First-principles data

Calculations on an adatom of Cl on the Se face of free-standing Janus 2H-MoSSe monolayer with rev-vdW-DF2 (remark: not checked against measurements) yield an E$_{form}$ (neutral, from Cl$_2$ gas) of 0.30 eV. Calculations on free-standing 2H-WS$_2$ monolayer containing Ni_W beside V_S with rev-vdW-DF2 (remark: not checked against measurements) yield a formation energy when neutral (from fcc Ni, bcc W and α-S) of 5.64 eV. With rev-vdW-DF2, we obtain for In on P's site in free-standing monolayer phosphorene (remark: not checked against measurements) a formation energy when neutral (from solid In and black P) of 0.84 eV and a ΔH$_f$ (q = 0) with the monolayer as the P reservoir and the elements as the other reservoirs of 0.94 eV. With rev-vdW-DF2, we obtain for Ti adsorbed on free-standing single-layer TiS$_3$ (remark: depends on the cell's size; a carrier spreads over the cell; the same atoms are lower as another defect; not checked against measurements) a neutral formation energy referenced to hcp Ti of -0.90 eV, a formation energy at q = 0 under titanium-rich conditions of -0.90 eV and a formation energy at q = 0 under sulfur-rich conditions of 3.26 eV. With r2SCAN+rVV10, we obtain for free-standing ML GaTe containing one (OH)_Te center (remark: not checked against measurements) a formation energy when neutral (from O2 gas, H2 gas and solid Te) of -0.95 eV.